The neutral Mo vacancy (VMo) (site 1 of 2) in W₂Mo₂S₇Te [P3m1] (36-atom simulation cell, with respect to the elemental phases) was studied in r2SCAN+D3(BJ)-ATM, where its ΔEf equals 6.43 eV.
ZrAs₂S₆ [P4₂/m] was studied in r²SCAN, where its static relative permittivity equals 11.4.
The neutral P vacancy (VP) (site 3 of 7) in Ga₄Al₄P₇As [P3m1] (48-atom simulation cell, with respect to the elemental phases) was studied in MACE-MPA-0 (machine-learned potential), where its ΔEf equals 2.88 eV.
Hf₃MoW₂C₃N₃ [P31m] was studied in MACE-MPA-0 (machine-learned potential), where its ΔEf equals -0.55 eV/atom.
The neutral Sb vacancy (VSb) (site 2 of 2) in In₃AsSb₂ [P3m1] (calculated in a cell of 24 atoms) was studied in PBEsol (remark: doubtful), where its D(E) averaged from about 0.4 eV below to about 0.4 eV above EF equals 0.177 states/eV per atom.
Within PBEsol, CaMgTe₂ [P3m1] (remark: without LO-TO splitting) is found to have a highest optical phonon frequency at Γ of 244 cm^-1.
Within rev-vdW-DF2, an isolated sheet of WO₂Cl₂ [Pmc2₁] (layer count 1) is found to have a ΔEf of -1.73 eV/atom.
Neutral interstitial W (Wᵢ) in NbW₂MoS₈ [P6̄m2] (36-atom simulation cell, with respect to the elemental phases) was studied in r2SCAN+rVV10 (remark: doubtful: the cells may differ in a second way, such as a distortion that only some of them made, so their differences needn't come from the stated change), where its ΔEf equals 3.28 eV.